hexagonal BaZrSe3 by MACE-MPA-0 (machine-learned potential) (remark: without LO-TO splitting) -> top optical phonon 233 cm-1
Co2GaAl [P4/mmm], +2% biaxial strain in the (110) plane by PET-MAD-S 1.6 (machine-learned potential) -> lowest optical phonon at the zone centre (negative if imaginary) 172.8 cm⁻¹